Computed values

formula	space group	theory	elastic Debye temperature [K]	expt.
V5Cu	Cmmm	DFT (PBEsol)	410.6	-
Zn3NCl2I	Pm, No. 6	DFT (PBEsol)	211.6	-
lanthanum fluoroselenide (LaSeF)	P-6m2, No. 187	DFT (PBEsol)	319.4	-
In2BiSe	R-3m, No. 166	DFT (PBEsol)	161.5	-
RbNaZnSe2	I-4m2, No. 119	DFT (PBEsol)	190.8	-
LuSi2NbO8	I-4m2, No. 119	DFT (PBEsol)	624.5	-
RuRh2Pt	I-4m2, No. 119	hybrid DFT (HSE06)	476.7	-
TiMo2Al9	Fmmm, No. 69	DFT (PBEsol)	566.6	-
ordered MgS0.25Se0.25Te0.5	Cm, No. 8	DFT (PBEsol)	221.0	-
TaRhRu2	I-4m2, No. 119	DFT (PBEsol)	443.2	-
zinc-blende magnesium monosulfide	-	PET-OMAD-S (machine-learned potential)	346.8	-
Au3TaSSe3	R3m, No. 160	DFT (PBEsol)	168.5	-
Pd2AgGa	P4/mmm, No. 123	DFT (PBEsol)	296.2	-
wurtzite-derived Mg2SbN3	Cmc21, No. 36	DFT (r2SCAN)	538.6	-
LaTlO3	P63/mmc, No. 194	hybrid DFT (HSE06)	313.9	-
CuGe2P3	Imm2	DFT (PBEsol)	425.0	CuGe2P3 (sphalerite, F-43m): Debye temperature = 710 K (calorimetric, high-temperature limit, approximate, from heat capacity at 180-550 K, heat flow calorimetry)
La2Ti2O7	C2/m	DFT (r2SCAN)	320.6	-
SrIrGe2	R-3m, No. 166	DFT (LDA)	239.5	-
NbVMo2	P4/mmm, No. 123	DFT (r2SCAN)	379.4	-
NiCuP2	P-3m1, No. 164	DFT (PBEsol)	389.4	-
Li2LaBiSe2S2	P2/m, No. 10	PET-MAD-S 1.6+D3(BJ) (machine-learned potential)	252.0	-
MgGaAlSe2Te2	P1, No. 1	DFT (PBEsol)	209.6	-
Nb2Sn	Cmmm, No. 65	hybrid DFT (HSE06)	333.9	-
CsMg2Cl5	C2, No. 5	PET-OMat-S (machine-learned potential)	113.7	-
ordered Sc0.75Ga0.25N	Pmmm, No. 47	DFT (r2SCAN)	805.5	-
KLi6PO6	R-3m	DFT (PBEsol)	784.7	-
La2AsTe	P4/mmm	DFT (r2SCAN)	251.0	-
Ta3C2	P4/mbm, No. 127	DFT (PBEsol)	457.6	-
CaAgO2	C2/m, No. 12	BEEF-vdW	386.6	-
TaVIn	Imma, No. 74	DFT (PBEsol)	333.9	-
Rh2ZnGe	P4/mmm	hybrid DFT (HSE06)	309.8	-
V4CN3	P2/m, No. 10	DFT (PBEsol)	901.1	-